DFT results

At the PBEsol level, AuAlSiO4 [I-4] (remark: doubtful) shows an average ε_∞ of 3.687 and a directionally averaged long-wavelength refractive index of 1.920.